[rev-vdW-DF2] Ti3CoIr2Al6 (Cmmm, No. 65): computed band gap = 0.00 eV
[GGA-PBEsol] Sr2AgP (R-3m, No. 166): computed smallest direct gap = 0.547 eV
[r2SCAN+D3(BJ)] Cs2GeCl5Br (I4mm) (remark: doubtful): hole mass (harmonic mean over directions) = 1.816 m_e
[GGA-PBEsol] Sc2GaAlN4 (P3m1, No. 156): static dielectric constant = 12.1
[r2SCAN+rVV10] PdCuZnAl (F-43m, No. 216): formation energy = -0.47 eV/atom
[TASK] Ga4Te3Se (P3m1, No. 156), shear strain of +1.5% between the [0001] and [11-20] directions: computed smallest direct gap = 1.353 eV
[r²SCAN] La3SbBiAs (C2/c, No. 15), at 0.5 GPa: lattice constant a = 7.933 Å, lattice constant b = 13.70 Å, lattice constant c = 7.882 Å, density = 6.758 g/cm³, mean distance to the nearest neighbour = 3.170 Å, shortest distance from Bi to its first shell of neighbours = 3.243 Å
[HSE06] Ni2Al (Fd-3m): density of states within about 0.2 eV of the Fermi level = 0.589 states/eV per atom
[GGA-PBEsol] IrRh2Zn (I-4m2, No. 119): volume = 13.5 Å³/atom
[HSE06] C16 Zr2Ni (I4/mcm), +2.25% uniaxial strain along [110], other dimensions held: computed band gap = 0.00 eV; vs observed: unstrained Zr2Ni (I4/mcm): band gap = 0 eV (a metal, no gap)
[PET-OMat-S (machine-learned potential)] ScRuCo2C (P4/mmm, No. 123), (001) in-plane biaxial strain of -2%: volume = 11.6 Å³/atom
[rVV10] Y2AlInCl8 (P-1, No. 2): volume = 28.3 Å³/atom
[GGA-PBEsol] Ca3InO (Pm-3m, No. 221), at 4 GPa: phonon-limited resistivity at 300 K = 44.3 μΩ cm
[PET-OMat-S (machine-learned potential)] Cd3Hg3Se5Te (P3m1), -1.5% biaxial strain in the (10-10) plane, other dimensions held: lowest optical phonon at the zone centre (negative if imaginary) = 14.51 cm⁻¹
[r²SCAN] Ag2GaAlS4 (I-4, No. 82) (remark: without LO-TO splitting): highest zone-center phonon frequency = 435 cm-1
[optPBE-vdW] RbBaAs (P63/mmc): lowest optical phonon at the zone centre (negative if imaginary) = 48.72 cm⁻¹